Simulation summary

1. In4AlPAs4 [R3m], -3% uniaxial strain along [11-20]: PET-OMat-S (machine-learned potential) (remark: without LO-TO splitting) highest-frequency Γ mode without LO–TO splitting 344 1/cm
2. CuCaGeSi2 [I4mm]: r2SCAN electronic density of states near the Fermi level (within about 0.2 eV) 0.184 states/eV per atom, isotropically averaged Drude plasma energy 5.583 eV, intraband plasma frequency ωp (E ∥ ab) 6.617 eV, intraband plasma energy for polarisation parallel to the c axis 2.440 eV, ρ0λ averaged over transport directions 18.54 10⁻¹⁶ Ω m², in-plane ρ0 × λ (⊥ c) 13.73 10⁻¹⁶ Ω m²
3. TiAgCu4 [F-43m]: r2SCAN lattice parameter a 6.810 Å, calculated density 8.622 g/cm^3, average nearest-neighbour interatomic distance 2.546 Å
4. Al5N4 [R-3m]: r²SCAN+D3(BJ) minimum optical phonon frequency ω_min at the Γ point (imaginary modes negative) 124.1 1/cm
5. LuCsTe2 [R-3m]: PBEsol volume 36.6 A^3/atom
6. Zn3CdS4 [Amm2], (001)-plane biaxial strain: +1.6%: r2SCAN volume 21.2 A^3/atom
7. Sc5BN6 [P2/m]: PBEsol E_f -1.41 eV per atom
8. NaTlFe2S4 [C2]: r2SCAN (remark: doubtful: it relaxed to a cell whose proportions differ from the given one's by over 8%; without LO-TO splitting) highest-frequency Γ mode without LO–TO splitting 384 1/cm
9. AuV5 [Cmmm]: vdW-DF volume 14.7 A^3/atom
10. PbSn2Si5 [Cm]: r2SCAN mean separation ⟨d⟩ between tin and its 4 closest neighbors 2.635 Å, mean separation ⟨d⟩ between lead and its 4 closest neighbors 2.684 Å
11. AlCuI4 [I-4]: HSE06 volume 40.3 A^3/atom
12. In2AuPd [P4/mmm], at 5 GPa: r2SCAN (remark: doubtful) unit-cell parameter c 6.594 Å
13. Ga2Ti6C [P-62m]: HSE12s computed band gap 0.00 eV
14. Cu3PdHg2 [P-3m1]: PET-OMat-S (machine-learned potential) bulk modulus B0 112 GPa
15. ZnPb2SeS2 [C2/c], using the Pb2SnSeS2 cell parameters: vdW-DF-cx computed min. direct gap 0.576 eV
16. NiPtCoMn [P-1]: PBEsol net magnetization 1.10 μB/atom
17. YZrTaO6 [P42nm], on the lattice of ScZrTaO6: EV93 computed band gap 3.85 eV
18. AgYGaSn [Pmmm]: MACE-MPA-0 (machine-learned potential) minimum optical phonon frequency ω_min at the Γ point (imaginary modes negative) 67.14 1/cm
19. Hf3RuZn2 [P4/mmm]: LAK (remark: doubtful: the cell isn't fully relaxed) electronic density of states near the Fermi level (within about 0.2 eV) 0.270 states/eV per atom
20. GeSe [Pnma], on the lattice of SnSe: evGW@r²SCAN computed band gap 1.79 eV; vs lab value: unstrained GeSe (orthorhombic, Pnma): band gap 1.1 eV (indirect)
21. KC2S2 [I4/mmm]: optB88-vdW E_f -0.32 eV per atom
22. SnSi2Ge [Cm]: LDA volume 23.1 A^3/atom
23. PbCsSe3 [P-1]: PBEsol (remark: doubtful) relative permittivity εr (electronic contribution, averaged over directions) 10.62, static refractive index n(0) averaged over directions 3.259
24. Ga2InP2Sb [Cm]: PBEsol bulk modulus B0 66 GPa
25. Zn5CdMgO7 [R3m]: PBEsol (remark: without LO-TO splitting) highest-frequency Γ mode without LO–TO splitting 624 1/cm
26. Al2Ga2SrBa [P4mm]: HSE06 computed band gap 0.00 eV
27. GaNaTe2 [P-3m1]: HSE06 (remark: doubtful: it includes the strain energy of another functional's geometry) E_f -0.54 eV per atom
28. Zn2Be2TeSe3 [Pm]: evGW@r²SCAN computed band gap 3.09 eV
29. LaYTa2O8 [P2], -1.2% biaxial strain in the (001) plane: r²SCAN+D3(BJ) relative permittivity εr (electronic contribution, averaged over directions) 4.347, static refractive index n(0) averaged over directions 2.085
30. AlNiRuTa [F-43m]: HSE06 volume 13.9 A^3/atom
31. hexagonal GaP, (11-20)-plane biaxial strain: +1.5%: PBEsol strain energy 4.669 meV atom⁻¹, average in-plane stress (σxx + σyy)/2 (tensile > 0) 2.703 GPa
32. Sn2Pb2STe2Se [Pm]: rev-vdW-DF2 volume 32.3 A^3/atom